{"formula": "fluorite CaF2", "case": "Ca-site La, net spin moment: 0 μB for charge +1, 1 μB for charge 0", "xc": "HSE", "remark": "such values missed their lab check", "Franck–Condon relaxation energy in charge state +1 after a vertical transition from charge state 0 [eV]": 1.67, "dimensionless Huang–Rhys coupling constant S for the defect relaxing in charge state +1 from its charge 0 geometry": 41, "ħΩ (charge +1, +1/0 configuration coordinate) [meV]": 35, "ħΩ (charge 0, +1/0 configuration coordinate) [meV]": 35, "spectral width of the emission at T = 0 K (h⁺ capture, initial q = 0) [eV]": 0.63}
{"formula": "α-Al2O3", "case": "complex formed by O-site F and a vacant O site, total magnetic moment 0 μB for q = +3 and 1 μB for q = +2, metastable configuration at q = +3", "xc": "HISS", "remark": "the pair isn't bound at some charges; such values missed their lab check", "Franck–Condon relaxation energy in charge state +3 after a vertical transition from charge state +2 [eV]": 1.68, "dimensionless Huang–Rhys coupling constant S for the defect relaxing in charge state +3 from its charge +2 geometry": 27, "ħΩ (charge +3, +3/+2 configuration coordinate) [meV]": 55, "Franck–Condon relaxation energy in charge state +2 after a vertical transition from charge state +3 [eV]": 1.66, "dimensionless Huang–Rhys coupling constant S for the defect relaxing in charge state +2 from its charge +3 geometry": 27, "ħΩ (charge +2, +3/+2 configuration coordinate) [meV]": 55}